Calculated properties

Calculations on HfTi2N4 (Cmcm, orthorhombic) with r²SCAN yield a lattice constant a of 2.963 Å, a lattice constant b of 9.746 Å and a lattice constant c of 9.970 Å.

Calculations on Bi substituting for Sb in Al5AsSb4 (I-4) (1 in 16) with r²SCAN yield a lattice constant a of 9.615 Å, a lattice constant c of 6.085 Å, a mean distance from the doped site to its 4 nearest neighbours of 2.724 Å and a change in volume per atom of 0.422 %.